crystal, symmetry, case, method, volume [Å³ per atom]
YScAlInN4, Cm, -, PBE, 12.3
Ag5NiSn2, Pm, under biaxial strain of +2.4% in the (100) plane, PET-OMat-S (machine-learned potential), 18.8
Ta2Cl, C2/m, -, PET-MAD-S 1.6 (machine-learned potential), 17.2
LaNiSi2, Cmcm, -, SevenNet-0 (machine-learned potential), 18.1
CaCdZnS3, P3m1, +1% biaxial strain in the (0001) plane, PET-OMat-S (machine-learned potential), 26.0
MoReTe4, P-6m2, -, rev-vdW-DF2, 25.5
ScCu2InO4, C2/m, -, PBEsol, 13.2
NiCu7In4, P-3m1, -, AM05, 14.3